First-principles data

4H-carborundum (P6₃mc), complex of a substitutional F impurity at the C site and a Si vacancy, 4H polytype, charge +1, spin 1, on the hexagonal site of Si and the quasi-cubic site of C, about Cs symmetry, nucleus: Si with 4 C at 1.83 to 1.90 Å, 1.83 Å from the atom with the most spin, mean of 2 alike, the lower in isotropic coupling's size of 2 such
functional: DFT-HSE06
spin density integrated over the atom's Voronoi cell: 0.011 electrons
N_s↑ − N_s↓ in the atom's PAW sphere: -0.002 electrons
local p-channel spin population (PAW-sphere projection): -0.004 electrons
d-orbital spin population in the atom's PAW sphere: 0.009 electrons

CH₃CH₂CHC_ads → CH₃CHCHC_ads + H_ads on silicon-terminated NbSi₂(101̄2)
functional: optB88-vdW//rev-vdW-DF2
remark: not checked against measurements
ΔE of reaction with adsorbates at infinite separation: -0.19 eV

c-elemental silicon, complex of C at an interstitial site and H at an interstitial site, charge +1, Cs symmetry, atom: the defect's H, with 1 C as neighbours
functional: DFT-r2SCAN
largest principal self-force constant with all other atoms frozen: 30.1 eV/Å²
middle eigenvalue of the on-site force-constant matrix with all other atoms held fixed: 4.08 eV/Å²
on-site force constant along the softest direction (all other atoms fixed): 3.37 eV/Å²
harmonic ZPE(H) − ZPE(D): 86 meV

α-quartz SiO2 (P3221), Au on Si's site, net spin 1 μB at charge -2 and 0 μB at charge -3, in a metastable form at charge -2
functional: DFT-HSE06
remark: an unsure charge correction; one vibration describes it poorly; such values missed their lab check
S (q = -2, from the q = -3 geometry): 74
ħΩ (charge -2, -2/-3 configuration coordinate): 14 meV
S (q = -3, from the q = -2 geometry): 73
ħΩ (charge -3, -2/-3 configuration coordinate): 17 meV
emission FWHM at 0 K for hole capture in charge state -3: 0.54 eV